rev-vdW-DF2 gives an ordered monolayer of the thiol C7H8S (R-SH → RS* + ½ H2, R = benzyl) on bare Cu(111) (5.21 molecules per nm², 2 per cell) (remark: this kind of calculation missed its lab check; without the metal adatoms that real thiolates bind; such tilts were far too large) a mean tilt angle θ of the tails relative to the surface normal of 15.5 degrees.
rev-vdW-DF2 predicts that an ordered monolayer of the carboxylic acid C11H5F17O2 (R-COOH → RCOO* + H*, R = 1H,1H,2H,2H-perfluorodecyl, H* on a surface anion) on bare α-Al2O3(0001) (2.04 molecules per nm², 2 per cell) (remark: this kind of calculation missed its lab check; such tilts were far too large; a surface atom has sunk, which raises the work function, and another form may be as low) has a mean tilt angle θ of the tails relative to the surface normal of 60.5 degrees.
rev-vdW-DF2 gives an ordered monolayer of the phosphonic acid C11H25O4P (R-PO(OH)2 → RPO3H* + H*, R = 11-hydroxyundecyl, H* on a surface anion) on HfO2(-111) (monoclinic, clean surface) (2-molecule cell, 4.58 molecules/nm²) (remark: this kind of calculation missed its lab check; such tilts were far too large; a proton has passed between the heads, so the equation gives their average form) a mean tilt angle θ of the tails relative to the surface normal of 36 degrees.